Calculated properties

Calculations on a surface Hf atom (bonded to 3 O and 4 F, and to O of the adsorbate; 2.7 Å below the adsorbate-free surface's top heavy atom) beside intact adsorbed N2O on amorphous HfO2 with 6.7 F per nm² (coverage 0.84 per nm²) with r²SCAN ΔSCF on r²SCAN+rVV10 geometries (remark: its lab check passed, but had no case like this; one small patch, and a learned potential made the glass; the surface is metastable, as it has a lower form; its calibration, in a metal, may not carry over; less sure for a transition metal in a compound) yield an E_B(Hf 4f7/2) (adsorbate-free surface E_vac = 0, calibrated to one experimental line) of 22.82 eV.
With PBEsol ΔSCF on r²SCAN+rVV10 geometries, we obtain for a Hf atom (in C2H3Cl2HfO2; bonded to 2 O and 2 Cl, and to 2 O of the surface) of the adsorbed product of the step O-HfCl3* + AcOH → O-HfCl2(OAc)* + HCl (earlier: HfCl4 binds at O-H and loses Cl as HCl) on α-cristobalite SiO2(101) with 4.9 single silanols per nm² (coverage 0.61 per nm²) (remark: its lab check passed, but had no case like this; its calibration, in a metal, may not carry over; the product may have lower forms; less sure for a transition metal in a compound) an E_B(Hf 4f7/2) (adsorbate-free surface E_vac = 0, calibrated to one experimental line) of 22.82 eV.